## Sr<sub>3</sub>SiO<sub>5</sub> (I4/mcm)
r2SCAN meta-GGA results
ρ: 4.83 g/cc
crystal binding energy relative to isolated atoms: 5.89 eV atom⁻¹